Calculated properties

Formula, System, Theory, Remark, Result
gas-phase addition Ta((CH3)3CN)(N(CH3)2)3 + SiH4 → TaH(SiH3NC(CH3)3)(N(CH3)2)3, -, ωB97M-V//ωB97X-D3(BJ), -, quantum tunnelling correction factor at 100 °C from the Eckart model for the highest transition state 1; quantum tunnelling correction factor at 200 °C from the Eckart model for the highest transition state 1; quantum tunnelling correction factor at 300 °C from the Eckart model for the highest transition state 1; quantum tunnelling correction factor at 400 °C from the Eckart model for the highest transition state 1
reaction ZrCl₄(g) + Si₂H₆(g) → Zr(SiH₃)Cl₃(g) + SiH₃Cl(g), -, ωB97M-V//ωB97X-D3(BJ), -, quantum tunnelling correction factor at 100 °C from the Eckart model for the highest transition state 1; quantum tunnelling correction factor at 200 °C from the Eckart model for the highest transition state 1; quantum tunnelling correction factor at 300 °C from the Eckart model for the highest transition state 1; quantum tunnelling correction factor at 400 °C from the Eckart model for the highest transition state 1
gas-phase addition of HI to WOF₄ to form W(OH)F₄I, -, ωB97M-V//ωB97X-D3(BJ), -, quantum tunnelling correction factor at 100 °C from the Eckart model for the highest transition state 2.5; quantum tunnelling correction factor at 200 °C from the Eckart model for the highest transition state 1.7; quantum tunnelling correction factor at 300 °C from the Eckart model for the highest transition state 1.4; quantum tunnelling correction factor at 400 °C from the Eckart model for the highest transition state 1.3
gas-phase reaction HfCp2Cl2 + Si(OH)(NH2)3 → Hf(OSi(NH2)3)CpCl2 + CpH, second reactant: a molecular model of a silanol on nitride; surface modeled: silicon nitride, ωB97M-V//ωB97X-D3(BJ), "another of the model's groups binds in the highest saddle, which may lie too low", quantum tunnelling correction factor at 100 °C from the Eckart model for the highest transition state 2.1; quantum tunnelling correction factor at 200 °C from the Eckart model for the highest transition state 1.6; quantum tunnelling correction factor at 300 °C from the Eckart model for the highest transition state 1.4; quantum tunnelling correction factor at 400 °C from the Eckart model for the highest transition state 1.3
gas-phase reaction HfCl4 + SiH(NH2)3 → HfHCl3 + SiCl(NH2)3, second reactant: a molecular model of a hydride on nitride; surface modeled: silicon nitride, ωB97M-V//ωB97X-D3(BJ), "another of the model's groups binds in the highest saddle, which may lie too low", quantum tunnelling correction factor at 100 °C from the Eckart model for the highest transition state 1; quantum tunnelling correction factor at 200 °C from the Eckart model for the highest transition state 1; quantum tunnelling correction factor at 300 °C from the Eckart model for the highest transition state 1; quantum tunnelling correction factor at 400 °C from the Eckart model for the highest transition state 1
the gas-phase addition MoO2I2 + HCHO → Mo(HCOO)(OH)I2, -, ωB97M-V//ωB97X-D3(BJ), -, κ_Eck at 100 °C for the highest TS along the path on the singlet PES 26; κ_Eck at 200 °C for the highest TS along the path on the singlet PES 4.4; κ_Eck at 300 °C for the highest TS along the path on the singlet PES 2.5; κ_Eck at 400 °C for the highest TS along the path on the singlet PES 1.9
gas-phase silylation Ru(CH3)Cp(CO)2 + Si2H6 → Ru(SiH3)Cp(CO)2 + SiH3CH3, -, ωB97M-V//ωB97X-D3(BJ), -, quantum tunnelling correction factor at 100 °C from the Eckart model for the highest transition state 1; quantum tunnelling correction factor at 200 °C from the Eckart model for the highest transition state 1; quantum tunnelling correction factor at 300 °C from the Eckart model for the highest transition state 1; quantum tunnelling correction factor at 400 °C from the Eckart model for the highest transition state 1
gas-phase addition of SiH₄ to MoOCl₃ to form MoH(SiH₃O)Cl₃, -, ωB97M-V//ωB97X-D3(BJ), -, quantum tunnelling correction factor at 100 °C from the Eckart model for the highest transition state 1.1; quantum tunnelling correction factor at 200 °C from the Eckart model for the highest transition state 1.1; quantum tunnelling correction factor at 300 °C from the Eckart model for the highest transition state 1; quantum tunnelling correction factor at 400 °C from the Eckart model for the highest transition state 1
the gas-phase addition MoOCl3 + SiH4 → Mo(SiH3)(OH)Cl3, -, ωB97M-V//ωB97X-D3(BJ), -, quantum tunnelling correction factor at 100 °C from the Eckart model for the highest transition state 6.1; quantum tunnelling correction factor at 200 °C from the Eckart model for the highest transition state 2.7; quantum tunnelling correction factor at 300 °C from the Eckart model for the highest transition state 1.9; quantum tunnelling correction factor at 400 °C from the Eckart model for the highest transition state 1.6
reaction of GeH₄ with HCOOH to form GeH₃OCHO and H₂ in the gas phase, -, ωB97M-V//ωB97X-D3(BJ), -, quantum tunnelling correction factor at 100 °C from the Eckart model for the highest transition state 2; quantum tunnelling correction factor at 200 °C from the Eckart model for the highest transition state 1.5; quantum tunnelling correction factor at 300 °C from the Eckart model for the highest transition state 1.3; quantum tunnelling correction factor at 400 °C from the Eckart model for the highest transition state 1.2
the gas-phase reaction Al(CH3CH(CH3)O)(CH3)2 + Si(OH)(NH2)3 → Al(CH3CH(CH3)O)(OSi(NH2)3)(CH3) + CH4, second reactant: a molecular model of a silanol on nitride; surface modeled: silicon nitride, ωB97M-V//ωB97X-D3(BJ), -, quantum tunnelling correction factor at 100 °C from the Eckart model for the highest transition state 1; quantum tunnelling correction factor at 200 °C from the Eckart model for the highest transition state 1; quantum tunnelling correction factor at 300 °C from the Eckart model for the highest transition state 1; quantum tunnelling correction factor at 400 °C from the Eckart model for the highest transition state 1
gas-phase ligand exchange Ir(acac)(CO)2 + SiH3N(CH3)2 → Ir(N(CH3)2)(CO)2 + SiH3OC(CH3)(CHC(CH3)(O)), acac: acetylacetonate, ωB97M-V//ωB97X-D3(BJ), -, quantum tunnelling correction factor at 100 °C from the Eckart model for the highest transition state 1; quantum tunnelling correction factor at 200 °C from the Eckart model for the highest transition state 1; quantum tunnelling correction factor at 300 °C from the Eckart model for the highest transition state 1; quantum tunnelling correction factor at 400 °C from the Eckart model for the highest transition state 1